First-principles data

Crystal, Symmetry, Functional, States at the Fermi level [per eV per atom]
Y5Al2Bi, I4/mcm, DFT-r2SCAN, 0.72
Mg6Ni16As7, Fm-3m, DFT-r2SCAN, 0.42
Zr2Rh3Al9, C2/c, DFT-r2SCAN, 0.14
Zr2Zn2Sn, Cmmm, DFT-r2SCAN, 0.48
Y4Au3Zn, Pmm2, DFT-r2SCAN, 0.84
LaNi2B2C (lanthanum nickel borocarbide), I4/mmm, DFT-r2SCAN, 0.36
La2PdPt2, Immm, DFT-r2SCAN, 0.55
Ba3Cu4Al2, C2/m, DFT-r2SCAN, 0.62
NiMn2Se3, P2_1/m, r²SCAN+rVV10, 0.37
VRh6Zn, P4/mmm, DFT-r2SCAN, 1.06
Y5Sn2Bi2, Cmce, r²SCAN+rVV10, 0.60
Rh5In4Sn, P4/mmm, DFT-r2SCAN, 0.39
Ir3InB, Pm-3m, DFT-r2SCAN, 0.44
YRh2B, Cmcm, DFT-r2SCAN, 0.28
TlAg3Br2Cl6, C2/m, r²SCAN+rVV10, 0.15
Ti2MnFePt2Ga2, P-4m2, DFT-r2SCAN, 0.60
SrYAuSi3, Fmmm, DFT-r2SCAN, 0.41
Zr4Ti2In3C3, C2/c, DFT-r2SCAN, 0.27
NbRuAs, Pnma, DFT-r2SCAN, 0.24
Pd12PtSn3, P4/mmm, DFT-r2SCAN, 0.44
Ni2IrCu, Cmmm, DFT-r2SCAN, 0.97
WCo, R-3m, DFT-r2SCAN, 0.75
NpZn3P3, P6_3/mmc, DFT-r2SCAN, 0.066
Pt9CuIn2, P4/mmm, DFT-r2SCAN, 0.96